1. Zn$_3$O$_2$(CO$_3$) (#1): r2SCAN+rVV10 energy of formation -1.60 eV per atom
2. Co$_3$MnO$_4$ (#31): r2SCAN+U volume 12.2 Å³ per atom
3. YScHfSe$_5$ (#13): r2SCAN+rVV10 density 5.56 g/cm³, energy above competing phases 12 meV/atom, cohesive energy 5.46 eV/atom
4. V$_4$O$_7$ (#2): a test of r2SCAN+U's magnetic order (no splitting calculated) (remark: not an altermagnet) mean altermagnetic splitting in HSE06 0.000 eV
5. MnCr$_2$VTe$_6$ (#141): DFT-r2SCAN density 5.83 g/cm³, energy above competing phases 50 meV/atom, cohesive energy 3.32 eV/atom, states at Fermi level 0.34 per eV per atom
6. GeTe (#63), (0 6 1) face: r2SCAN+rVV10 surface energy 0.27 J/m²
7. AgTiO$_2$ (#31): r2SCAN+U energy of formation -2.43 eV per atom
8. Fe$_3$AlIr$_2$O$_9$ (#193): DFT-r2SCAN bulk modulus 211 GPa
9. YRhWO6 (Pna21): DFT-r2SCAN net moment 0.00 μB per atom
10. Cr2Be17 (R-3m): DFT-r2SCAN density 2.65 g/cm³, energy above competing phases 18 meV/atom, cohesive energy 3.83 eV/atom, states at Fermi level 0.15 per eV per atom
11. SrMnGa$_2$O$_6$ (#15): r2SCAN+U density 5.15 g/cm³, energy above competing phases 17 meV/atom
12. Pa$_2$ZnSi$_2$ (#127), (2 2 1) face: DFT-r2SCAN surface energy 1.61 J/m²
13. Co$_2$CuGe$_3$ (#14): DFT-r2SCAN energy of formation -0.03 eV per atom
14. Tc2Al (I4/mmm), (110) surface: DFT-r2SCAN surface energy 2.59 J/m²
15. MnCoRhSb (#216): DFT-r2SCAN volume 14.7 Å³ per atom
16. Y9Si46 (P321), no spin: DFT-r2SCAN calculated band gap 0.00 eV